Relaxed structures from a DFT study of interstitial Na at the Si core of the Lomer edge dislocation in SiC (F-43m)

They can include metastable forms and reference structures, such as a clean host or a free molecule. Learned potentials proposed many of the starting structures, and made any amorphous part.

The defect in the dipole's cell (C280NaSi280, charge -1), relaxed in r2SCAN:
561
Lattice="15.3561 -15.482 -1.5404 15.3562 15.482 1.5401 0 0 12.3218" pbc="T T T"
Si 15.303 -13.82 0
C 13.908 -12.652 0
C 16.95 -12.723 0
Si 15.746 -9.395 0.001
Si 18.822 -9.432 0.003
Si 12.737 -9.32 0
Si 9.727 -9.209 0
C 14.275 -8.266 0.001
C 17.309 -8.301 0.002
C 20.42 -8.337 0.004
C 8.185 -8.195 0
C 11.269 -8.208 0
Si 6.646 -5.167 0
Si 9.732 -5.168 0
Si 12.747 -5.08 0
Si 15.742 -4.993 0.001
Si 18.825 -4.948 0.002
Si 21.965 -4.881 0.001
Si 25.116 -4.881 0
C 8.189 -4.182 0
C 5.175 -4.062 0
C 11.206 -4.069 0
C 14.175 -3.916 0.001
C 17.222 -3.864 0.001
C 20.343 -3.791 0.001
C 26.744 -3.789 0
C 23.542 -3.692 0.001
Si 9.397 -1.156 0
Si 7 -1.134 0
Si 4.163 -0.685 0
Si 12.248 -0.709 0
Si 1.116 -0.585 0
Si 15.273 -0.592 0.001
Si 18.364 -0.52 0.001
Si 28.726 -0.517 0
Si 21.551 -0.369 0.001
Si 25.533 -0.367 0
C 15.061 -14.906 1.541
Si 14.07 -11.564 1.541
Si 17.116 -11.628 1.542
C 18.748 -10.552 1.544
C 15.659 -10.488 1.541
C 12.674 -10.375 1.541
Si 8.187 -7.186 1.541
Si 11.275 -7.19 1.541
Si 14.292 -7.198 1.542
Si 17.327 -7.189 1.543
Si 20.43 -7.191 1.545
Si 23.539 -7.199 1.542
C 6.639 -6.178 1.542
C 9.735 -6.179 1.542
C 12.781 -6.123 1.542
C 15.79 -6.085 1.542
C 18.866 -6.071 1.543
C 21.987 -6.032 1.542
Si 5.239 -3.032 1.549
Si 14.063 -2.837 1.544
Si 17.107 -2.763 1.542
Si 20.258 -2.667 1.542
Si 26.826 -2.666 1.54
Si 23.538 -2.536 1.541
C 3.927 -1.763 1.542
C 12.466 -1.778 1.546
C 15.479 -1.678 1.542
C 18.569 -1.615 1.542
C 28.525 -1.611 1.54
C 21.775 -1.481 1.541
C 25.313 -1.479 1.541
Si 3.02 1.6 1.543
Si 13.373 1.582 1.541
Si 16.43 1.653 1.541
Si 19.439 1.753 1.541
Si 27.644 1.758 1.54
Si 22.252 2.082 1.541
Si 24.829 2.084 1.541
C 4.724 2.671 1.543
C 11.657 2.665 1.54
C 14.781 2.759 1.54
C 17.82 2.83 1.54
C 20.7 3.047 1.541
C 26.382 3.048 1.54
C 23.541 3.321 1.541
Si 6.603 5.972 1.549
Si 9.751 5.955 1.544
Si 12.899 6.042 1.541
Si 15.979 6.084 1.54
Si 18.989 6.16 1.541
Si 21.999 6.273 1.541
C 8.182 7.118 1.541
C 11.296 7.136 1.541
C 14.414 7.18 1.54
C 17.452 7.218 1.541
C 20.458 7.275 1.541
Si 18.99 10.406 1.54
Si 12.904 10.533 1.54
Si 15.993 10.491 1.54
C 14.512 11.623 1.54
C 17.563 11.574 1.54
Si 8.191 -3.199 1.553
Si 11.151 -3.042 1.55
C 6.769 -2.075 1.558
C 9.62 -2.086 1.562
Si 10.326 1.39 1.582
Si 6.136 1.46 1.581
C 8.079 2.537 1.568
Si 15.311 -13.82 3.081
C 13.914 -12.652 3.081
C 16.965 -12.724 3.081
Si 15.748 -9.396 3.082
Si 18.826 -9.434 3.084
Si 12.738 -9.32 3.081
Si 9.727 -9.209 3.081
C 14.276 -8.267 3.082
C 17.311 -8.303 3.082
C 20.425 -8.342 3.085
C 8.185 -8.197 3.081
C 11.269 -8.21 3.081
Si 6.646 -5.169 3.086
Si 9.731 -5.17 3.086
Si 12.747 -5.08 3.085
Si 15.742 -4.992 3.083
Si 18.824 -4.946 3.083
Si 21.965 -4.88 3.082
Si 25.116 -4.88 3.081
C 8.188 -4.189 3.09
C 5.174 -4.066 3.087
C 11.206 -4.073 3.089
C 14.174 -3.916 3.084
C 17.221 -3.863 3.082
C 20.342 -3.791 3.082
C 26.745 -3.789 3.081
C 23.542 -3.691 3.081
Si 7.04 -1.029 3.079
Si 9.35 -1.042 3.081
Si 4.164 -0.68 3.086
Si 12.235 -0.697 3.091
Si 1.117 -0.583 3.082
Si 15.268 -0.589 3.083
Si 18.362 -0.52 3.082
Si 28.727 -0.516 3.081
Si 21.55 -0.368 3.082
Si 25.533 -0.367 3.081
C 10.528 0.346 3.102
C 5.875 0.372 3.091
C 2.789 0.514 3.081
C 13.6 0.505 3.081
C 16.678 0.571 3.081
C 19.766 0.671 3.081
C 27.323 0.674 3.081
C 22.724 1.068 3.081
C 24.361 1.068 3.081
Si 8.163 3.627 3.102
Si 4.892 3.781 3.09
Si 11.473 3.775 3.087
Si 14.609 3.852 3.081
Si 17.655 3.916 3.081
Si 20.605 4.097 3.081
Si 26.475 4.099 3.081
Si 23.54 4.285 3.081
C 6.574 4.81 3.091
C 9.777 4.79 3.081
C 12.973 4.927 3.081
C 16.066 4.994 3.08
C 19.052 5.108 3.081
C 22.011 5.269 3.081
C 25.071 5.269 3.081
Si 11.291 8.285 3.081
Si 14.401 8.291 3.081
Si 17.439 8.285 3.081
Si 20.455 8.293 3.081
C 9.741 9.45 3.081
C 12.861 9.41 3.081
C 15.94 9.4 3.081
C 18.951 9.363 3.082
Si 14.629 12.723 3.081
Si 17.683 12.657 3.081
C 16.263 13.811 3.081
C 15.064 -14.906 4.621
Si 14.073 -11.564 4.621
Si 17.122 -11.629 4.621
C 18.757 -10.557 4.622
C 15.663 -10.49 4.621
C 12.676 -10.376 4.621
Si 8.187 -7.188 4.622
Si 11.275 -7.191 4.623
Si 14.292 -7.199 4.622
Si 17.327 -7.189 4.622
Si 20.43 -7.191 4.622
Si 23.54 -7.199 4.621
C 6.638 -6.181 4.624
C 9.735 -6.182 4.624
C 12.781 -6.125 4.624
C 15.791 -6.086 4.622
C 18.866 -6.071 4.622
C 21.988 -6.032 4.621
Si 8.19 -3.174 4.623
Si 5.251 -3.015 4.622
Si 11.135 -3.022 4.623
Si 14.057 -2.832 4.625
Si 17.104 -2.762 4.623
Si 20.257 -2.667 4.622
Si 26.826 -2.665 4.621
Si 23.538 -2.535 4.622
C 9.61 -2.052 4.62
C 6.774 -2.044 4.618
C 3.926 -1.761 4.623
C 12.461 -1.772 4.627
C 15.475 -1.676 4.622
C 18.566 -1.615 4.622
C 28.525 -1.611 4.621
C 21.775 -1.481 4.622
C 25.314 -1.479 4.621
Si 6.232 1.444 4.627
Si 10.154 1.433 4.626
Si 3.043 1.599 4.622
Si 13.337 1.59 4.621
Si 16.42 1.655 4.621
Si 19.435 1.753 4.621
Si 27.646 1.758 4.621
Si 22.251 2.083 4.621
Si 24.829 2.084 4.621
C 8.177 2.42 4.618
C 4.774 2.659 4.622
C 11.599 2.657 4.619
C 14.763 2.758 4.62
C 17.813 2.83 4.62
C 20.698 3.047 4.621
C 26.384 3.048 4.621
C 23.541 3.321 4.621
Si 9.751 5.95 4.622
Si 6.611 5.961 4.627
Si 12.899 6.042 4.622
Si 15.979 6.083 4.621
Si 18.989 6.16 4.621
Si 21.999 6.272 4.621
C 8.184 7.116 4.622
C 11.296 7.134 4.621
C 14.414 7.18 4.621
C 17.451 7.218 4.621
C 20.458 7.274 4.622
Si 18.99 10.406 4.624
Si 12.905 10.534 4.621
Si 15.993 10.492 4.621
C 14.513 11.623 4.621
C 17.564 11.574 4.622
Si 15.311 -13.82 6.161
C 13.914 -12.652 6.161
C 16.965 -12.724 6.161
Si 15.749 -9.397 6.161
Si 18.826 -9.434 6.159
Si 12.738 -9.322 6.161
Si 9.727 -9.211 6.161
C 14.277 -8.268 6.161
C 17.311 -8.303 6.161
C 20.425 -8.342 6.158
C 8.185 -8.199 6.161
C 11.27 -8.212 6.161
Si 6.648 -5.163 6.161
Si 9.728 -5.164 6.161
Si 12.742 -5.075 6.161
Si 15.741 -4.992 6.162
Si 18.823 -4.946 6.161
Si 21.965 -4.88 6.161
Si 25.116 -4.88 6.161
C 8.188 -4.177 6.161
C 5.179 -4.057 6.161
C 11.2 -4.064 6.161
C 14.173 -3.916 6.162
C 17.22 -3.862 6.162
C 20.342 -3.791 6.162
C 26.745 -3.789 6.161
C 23.542 -3.691 6.161
Si 7.042 -1.033 6.161
Si 9.342 -1.038 6.161
Si 4.175 -0.675 6.161
Si 12.211 -0.681 6.161
Si 1.121 -0.583 6.161
Si 15.259 -0.586 6.162
Si 18.358 -0.519 6.162
Si 28.729 -0.516 6.161
Si 21.549 -0.368 6.162
Si 25.533 -0.367 6.161
C 5.895 0.379 6.161
C 10.487 0.373 6.16
C 2.796 0.515 6.162
C 13.586 0.51 6.16
C 16.671 0.573 6.161
C 19.763 0.672 6.161
C 27.325 0.674 6.161
C 22.723 1.068 6.162
C 24.361 1.068 6.161
Si 8.182 3.591 6.16
Si 4.905 3.772 6.162
Si 11.466 3.769 6.16
Si 14.605 3.852 6.16
Si 17.653 3.916 6.161
Si 20.604 4.096 6.161
Si 26.476 4.098 6.161
Si 23.54 4.285 6.161
C 6.59 4.791 6.161
C 9.776 4.785 6.16
C 12.969 4.924 6.16
C 16.064 4.993 6.16
C 19.051 5.107 6.161
C 22.01 5.268 6.161
C 25.071 5.268 6.161
Si 11.291 8.285 6.16
Si 14.401 8.292 6.16
Si 17.439 8.284 6.162
Si 20.455 8.291 6.163
C 9.741 9.45 6.161
C 12.862 9.41 6.161
C 15.941 9.4 6.161
C 18.951 9.362 6.163
Si 14.63 12.724 6.161
Si 17.685 12.658 6.162
C 16.264 13.811 6.161
C 15.061 -14.906 7.701
Si 14.07 -11.564 7.702
Si 17.116 -11.628 7.701
C 18.748 -10.552 7.7
C 15.659 -10.489 7.702
C 12.674 -10.376 7.702
Si 8.186 -7.188 7.7
Si 11.275 -7.191 7.7
Si 14.292 -7.199 7.7
Si 17.327 -7.19 7.701
Si 20.429 -7.191 7.698
Si 23.539 -7.199 7.699
C 6.638 -6.181 7.698
C 9.735 -6.182 7.698
C 12.781 -6.125 7.699
C 15.791 -6.086 7.701
C 18.866 -6.071 7.7
C 21.987 -6.033 7.701
Si 8.19 -3.175 7.699
Si 5.25 -3.015 7.7
Si 11.135 -3.023 7.699
Si 14.057 -2.832 7.699
Si 17.104 -2.762 7.702
Si 20.257 -2.667 7.702
Si 26.826 -2.666 7.701
Si 23.538 -2.536 7.702
C 9.609 -2.052 7.702
C 6.774 -2.044 7.704
C 3.926 -1.761 7.699
C 12.461 -1.772 7.696
C 15.475 -1.676 7.701
C 18.566 -1.615 7.702
C 28.525 -1.611 7.701
C 21.774 -1.481 7.702
C 25.314 -1.479 7.701
Si 6.233 1.444 7.695
Si 10.153 1.433 7.694
Si 3.043 1.599 7.701
Si 13.337 1.59 7.7
Si 16.419 1.655 7.702
Si 19.435 1.753 7.702
Si 27.646 1.757 7.701
Si 22.251 2.083 7.702
Si 24.829 2.084 7.701
C 8.176 2.42 7.702
C 4.774 2.659 7.702
C 11.599 2.657 7.7
C 14.763 2.758 7.701
C 17.813 2.83 7.701
C 20.698 3.047 7.702
C 26.384 3.048 7.701
C 23.541 3.321 7.702
Si 6.611 5.961 7.696
Si 9.751 5.95 7.698
Si 12.899 6.042 7.699
Si 15.978 6.082 7.7
Si 18.988 6.159 7.701
Si 21.998 6.271 7.702
C 8.184 7.116 7.7
C 11.296 7.134 7.699
C 14.414 7.18 7.7
C 17.45 7.216 7.701
C 20.457 7.271 7.701
Si 18.994 10.41 7.701
Si 12.905 10.534 7.701
Si 15.994 10.492 7.701
C 14.513 11.623 7.701
C 17.564 11.574 7.701
Si 15.303 -13.821 9.241
C 13.908 -12.652 9.242
C 16.95 -12.723 9.242
Si 15.746 -9.395 9.241
Si 18.822 -9.432 9.24
Si 12.737 -9.32 9.241
Si 9.727 -9.209 9.241
C 14.275 -8.266 9.241
C 17.309 -8.302 9.241
C 20.42 -8.337 9.238
C 8.185 -8.196 9.241
C 11.269 -8.209 9.241
Si 6.646 -5.169 9.237
Si 9.731 -5.17 9.236
Si 12.746 -5.08 9.237
Si 15.742 -4.992 9.241
Si 18.824 -4.947 9.241
Si 21.965 -4.88 9.241
Si 25.116 -4.88 9.241
C 8.188 -4.189 9.232
C 5.174 -4.066 9.235
C 11.206 -4.073 9.233
C 14.174 -3.916 9.239
C 17.222 -3.863 9.241
C 20.342 -3.791 9.242
C 26.744 -3.789 9.241
C 23.542 -3.692 9.242
Si 7.04 -1.029 9.242
Si 9.35 -1.041 9.24
Si 4.163 -0.681 9.236
Si 12.235 -0.697 9.231
Si 1.117 -0.584 9.241
Si 15.268 -0.589 9.241
Si 18.362 -0.519 9.242
Si 28.727 -0.516 9.241
Si 21.55 -0.369 9.242
Si 25.533 -0.367 9.242
C 10.527 0.347 9.218
C 5.875 0.372 9.231
C 2.789 0.514 9.242
C 13.6 0.505 9.239
C 16.678 0.571 9.241
C 19.766 0.671 9.242
C 27.323 0.674 9.242
C 22.724 1.068 9.242
C 24.361 1.069 9.242
Si 8.162 3.627 9.219
Si 4.892 3.781 9.234
Si 11.473 3.775 9.232
Si 14.609 3.852 9.24
Si 17.655 3.916 9.242
Si 20.605 4.096 9.242
Si 26.476 4.098 9.242
Si 23.54 4.285 9.242
C 6.574 4.81 9.231
C 9.777 4.79 9.239
C 12.972 4.927 9.239
C 16.066 4.994 9.241
C 19.052 5.107 9.242
C 22.01 5.268 9.242
C 25.071 5.268 9.242
Si 11.291 8.285 9.24
Si 14.401 8.291 9.24
Si 17.439 8.284 9.24
Si 20.455 8.291 9.24
C 9.741 9.45 9.241
C 12.861 9.41 9.24
C 15.94 9.4 9.241
C 18.95 9.362 9.239
Si 14.63 12.723 9.241
Si 17.685 12.658 9.24
C 16.264 13.811 9.241
Si 10.327 1.39 10.74
Si 6.136 1.461 10.74
C 15.061 -14.907 10.782
Si 14.068 -11.564 10.782
Si 17.111 -11.627 10.782
C 15.656 -10.487 10.782
C 18.743 -10.549 10.783
C 12.673 -10.374 10.782
Si 8.187 -7.186 10.781
Si 11.275 -7.19 10.781
Si 14.291 -7.198 10.782
Si 17.326 -7.19 10.782
Si 20.429 -7.191 10.782
Si 23.538 -7.198 10.782
C 6.639 -6.178 10.781
C 9.735 -6.179 10.78
C 12.781 -6.123 10.781
C 15.79 -6.085 10.782
C 18.866 -6.072 10.783
C 21.986 -6.033 10.782
Si 8.191 -3.199 10.769
Si 5.239 -3.032 10.774
Si 11.151 -3.042 10.772
Si 14.063 -2.837 10.78
Si 17.107 -2.764 10.782
Si 20.258 -2.667 10.783
Si 26.826 -2.666 10.781
Si 23.538 -2.536 10.782
C 6.769 -2.075 10.763
C 9.62 -2.086 10.76
C 3.927 -1.763 10.78
C 12.465 -1.778 10.777
C 15.479 -1.679 10.781
C 18.569 -1.616 10.782
C 28.524 -1.611 10.781
C 21.775 -1.481 10.783
C 25.313 -1.479 10.782
Si 3.02 1.6 10.781
Si 13.373 1.582 10.779
Si 16.43 1.653 10.782
Si 19.439 1.753 10.782
Si 27.644 1.757 10.782
Si 22.252 2.082 10.783
Si 24.829 2.084 10.782
C 8.077 2.538 10.752
C 4.724 2.671 10.781
C 11.657 2.665 10.778
C 14.781 2.759 10.781
C 17.82 2.83 10.782
C 20.7 3.047 10.783
C 26.382 3.048 10.782
C 23.541 3.321 10.782
Si 6.603 5.972 10.773
Si 9.75 5.955 10.777
Si 12.899 6.042 10.78
Si 15.979 6.083 10.781
Si 18.989 6.16 10.782
Si 21.999 6.272 10.782
C 8.181 7.118 10.78
C 11.296 7.136 10.78
C 14.414 7.18 10.781
C 17.451 7.218 10.781
C 20.458 7.274 10.782
Si 18.99 10.405 10.779
Si 12.904 10.533 10.781
Si 15.993 10.492 10.781
C 14.513 11.623 10.781
C 17.563 11.574 10.781
C 10.517 0.326 12.321
C 5.909 0.367 12.322
C 2.792 0.514 12.323
C 13.604 0.502 12.321
C 16.681 0.57 12.322
C 19.768 0.671 12.322
C 27.323 0.674 12.322
Na 8.228 1.038 12.321
C 22.725 1.068 12.323
C 24.361 1.068 12.322
Si 8.138 3.697 12.321
Si 4.881 3.784 12.323
Si 11.476 3.774 12.32
Si 14.612 3.852 12.321
Si 17.657 3.916 12.322
Si 20.606 4.097 12.323
Si 26.475 4.099 12.322
Si 23.54 4.285 12.322
C 6.555 4.833 12.323
C 9.777 4.798 12.321
C 12.972 4.927 12.321
C 16.068 4.995 12.321
C 19.053 5.108 12.322
C 22.011 5.269 12.323
C 25.071 5.269 12.322
Si 11.291 8.285 12.321
Si 14.401 8.291 12.321
Si 17.439 8.285 12.322
Si 20.455 8.293 12.322
C 9.74 9.449 12.322
C 12.861 9.41 12.321
C 15.94 9.4 12.322
C 18.951 9.363 12.321
Si 14.629 12.723 12.322
Si 17.683 12.656 12.321
C 16.262 13.811 12.321
